DFT results

Formula; Space group; System; Functional; Result
V₃SrNSe₄; Pmmn, No. 59; -; r²SCAN+rVV10; "density 5.32 g cm⁻³; formation energy ΔE_cp relative to the most competing phases 94 meV/atom; cohesive energy of the solid 4.91 eV/atom"
yttrium molybdenum nitride YMo₂N₅; P2₁/c, No. 14; -; r²SCAN; "density 5.16 g cm⁻³; formation energy ΔE_cp relative to the most competing phases 140 meV/atom; cohesive energy of the solid 5.64 eV/atom"
Sr2WO5; P21/c; -; r²SCAN; "density 5.31 g cm⁻³; cohesive energy of the solid 6.06 eV/atom"
IrO₃F; Imma, No. 74; -; r²SCAN+rVV10; "density 6.63 g cm⁻³; formation energy ΔE_cp relative to the most competing phases 147 meV/atom; cohesive energy of the solid 4.16 eV/atom; electronic DOS g(E_F) 0.26 per eV per atom"
strontium nickel silicide SrNi₄Si; Pnma, No. 62; -; r²SCAN; "density 6.54 g cm⁻³; formation energy ΔE_cp relative to the most competing phases 24 meV/atom; cohesive energy of the solid 4.49 eV/atom; electronic DOS g(E_F) 0.60 per eV per atom"
In2CrTe6; P21/c; -; r²SCAN+rVV10; "density 6.17 g cm⁻³; cohesive energy of the solid 2.99 eV/atom"
strontium copper scandium fluoride SrCuScF₆; P-1, No. 2; -; r²SCAN; "density 4.30 g cm⁻³; formation energy ΔE_cp relative to the most competing phases 87 meV/atom; cohesive energy of the solid 5.20 eV/atom; electronic DOS g(E_F) 0.02 per eV per atom"
yttrium boride Y₄B₃; P-3m1, No. 164; -; r²SCAN; "density 4.83 g cm⁻³; formation energy ΔE_cp relative to the most competing phases 54 meV/atom; cohesive energy of the solid 5.36 eV/atom; electronic DOS g(E_F) 0.39 per eV per atom"
PtTh3H4O4; P4/mmm; -; r²SCAN; "density 10.92 g cm⁻³; formation energy ΔE_cp relative to the most competing phases 75 meV/atom; cohesive energy of the solid 5.99 eV/atom; electronic DOS g(E_F) 0.15 per eV per atom"
CoSbO₆P; P-1, No. 2; -; r²SCAN+U+rVV10; "density 5.07 g cm⁻³; formation energy ΔE_cp relative to the most competing phases 56 meV/atom"
copper cobalt selenide Cu₂CoSe₃; I4/mmm, No. 139; -; r²SCAN+rVV10; "density 6.67 g cm⁻³; formation energy ΔE_cp relative to the most competing phases 195 meV/atom; cohesive energy of the solid 3.66 eV/atom; electronic DOS g(E_F) 0.52 per eV per atom"
gallium tantalum nitride GaTa₃N₆; I4₁/amd, No. 141; -; r²SCAN; "density 9.35 g cm⁻³; formation energy ΔE_cp relative to the most competing phases 173 meV/atom; cohesive energy of the solid 6.52 eV/atom"
copper gallium oxide Cu₃GaO₃; Immm, No. 71; -; r²SCAN; "density 4.67 g cm⁻³; formation energy ΔE_cp relative to the most competing phases 198 meV/atom; cohesive energy of the solid 4.18 eV/atom"
bismuth nickel hafnium oxide Bi₂NiHfO₆; P2₁/c, No. 14; -; r²SCAN+U+rVV10; "density 9.45 g cm⁻³; formation energy ΔE_cp relative to the most competing phases 74 meV/atom"
cesium iron oxide CsFeO₂; P2₁, No. 4; -; r²SCAN; "density 4.56 g cm⁻³; formation energy ΔE_cp relative to the most competing phases 67 meV/atom; cohesive energy of the solid 4.48 eV/atom"
ruthenium vanadium oxide Ru₂VO₇; P2/c, No. 13; -; r²SCAN+rVV10; "density 5.88 g cm⁻³; formation energy ΔE_cp relative to the most competing phases 10 meV/atom; cohesive energy of the solid 5.44 eV/atom"
lanthanum platinum oxide La₂PtO₅; I4/mcm, No. 140; -; r²SCAN; "density 7.11 g cm⁻³; formation energy ΔE_cp relative to the most competing phases 175 meV/atom; cohesive energy of the solid 5.91 eV/atom; electronic DOS g(E_F) 0.32 per eV per atom"
titanium tantalum nitride Ti₃Ta₂N₄; C2, No. 5; -; r²SCAN; "density 9.63 g cm⁻³; formation energy ΔE_cp relative to the most competing phases 52 meV/atom; cohesive energy of the solid 7.05 eV/atom; electronic DOS g(E_F) 0.45 per eV per atom"
barium zirconium oxide BaZrO₂; P4mm, No. 99; -; r²SCAN; "density 5.45 g cm⁻³; formation energy ΔE_cp relative to the most competing phases 47 meV/atom; cohesive energy of the solid 6.30 eV/atom; electronic DOS g(E_F) 0.17 per eV per atom"
gadolinium vanadium oxide Gd₂VO₅; P2₁/m, No. 11; -; r²SCAN+U; "density 6.76 g cm⁻³; formation energy ΔE_cp relative to the most competing phases 11 meV/atom"
lanthanum titanium nitride LaTiN₂; P4/nmm, No. 129; -; GGA-PBEsol; "density 6.38 g cm⁻³; formation energy ΔE_cp relative to the most competing phases 63 meV/atom; electronic DOS g(E_F) 0.34 per eV per atom"
VCoSb; F-43m; -; r²SCAN; "density 7.84 g cm⁻³; formation energy ΔE_cp relative to the most competing phases 53 meV/atom; cohesive energy of the solid 4.16 eV/atom; electronic DOS g(E_F) 0.96 per eV per atom"
molybdenum oxide Mo₃O₅; C2/c, No. 15; -; r²SCAN+U; "density 6.47 g cm⁻³; formation energy ΔE_cp relative to the most competing phases 43 meV/atom; electronic DOS g(E_F) 0.04 per eV per atom"
Co3Rh4Sb; P4/mmm; -; r²SCAN; "density 10.83 g cm⁻³; cohesive energy of the solid 4.87 eV/atom; electronic DOS g(E_F) 0.467 per eV per atom"
bismuth niobium oxide Bi₂NbO₅; P2₁/c, No. 14; -; r²SCAN+rVV10; "density 8.13 g cm⁻³; formation energy ΔE_cp relative to the most competing phases 111 meV/atom; cohesive energy of the solid 5.20 eV/atom"
cobalt aluminum oxide CoAl₃O₆; R32, No. 155; non-spin-polarized; r²SCAN; "density 4.61 g cm⁻³; cohesive energy of the solid 6.05 eV/atom"
yttrium copper oxide YCuO₃; P6₃cm, No. 185; -; r²SCAN; "density 5.46 g cm⁻³; cohesive energy of the solid 5.54 eV/atom; electronic DOS g(E_F) 0.147 per eV per atom"
cadmium tin arsenide CdSn₃As₂; P3m1, No. 156; -; r²SCAN+rVV10; "density 5.60 g cm⁻³; formation energy ΔE_cp relative to the most competing phases 85 meV/atom; cohesive energy of the solid 3.01 eV/atom; electronic DOS g(E_F) 0.18 per eV per atom"
nickel tungsten oxide NiW₂O₇; P-1, No. 2; -; r²SCAN+U+rVV10; "density 8.01 g cm⁻³; formation energy ΔE_cp relative to the most competing phases 25 meV/atom"
molybdenum nitride Mo₃N; P6₃22, No. 182; -; r²SCAN; "density 9.55 g cm⁻³; cohesive energy of the solid 5.63 eV/atom; electronic DOS g(E_F) 0.663 per eV per atom"
bismuth aluminum oxide Bi₂AlO₅; Pmc2₁, No. 26; non-spin-polarized; r²SCAN+U+rVV10; density 8.20 g cm⁻³
Be₈BC₂N; P4/mmm, No. 123; -; r²SCAN; "density 2.42 g cm⁻³; formation energy ΔE_cp relative to the most competing phases 111 meV/atom; cohesive energy of the solid 5.02 eV/atom"